wurtzite ZnO [P63mc], Cu on Zn's site, charge 0, spin 1/2, about Cs symmetry, nucleus: Zn with 4 O at 1.97 to 1.98 Å, 3.22 Å from the atom with the most spin, mean of 2 alike
functional: hybrid DFT (HSE06)
remark: its structure isn't quite that of the measured centre; the isotropic part lacks core polarization
zinc-67 hyperfine interaction along the principal axis of weakest coupling: 0.14 MHz
intermediate-magnitude principal value of the ⁶⁷Zn hyperfine tensor: 0.47 MHz
largest-magnitude principal value of the ⁶⁷Zn hyperfine tensor: 1.29 MHz

InGaZnO4 [P2/m], vacancy of O next to a vacancy of Zn, Ga and Zn ordered in rows, charge +1, spin 1/2, on the O site with 2 Ga and 2 Zn at a mean 1.99 Å, about C1 symmetry, nucleus: Zn with 4 O at 1.96 to 2.03 Å, 4.41 Å from the atom with the most spin
functional: hybrid DFT (HSE06)
remark: the isotropic part lacks core polarization
zinc-67 hyperfine interaction along the principal axis of weakest coupling: -2.06 MHz
intermediate-magnitude principal value of the ⁶⁷Zn hyperfine tensor: -2.90 MHz
largest-magnitude principal value of the ⁶⁷Zn hyperfine tensor: -3.51 MHz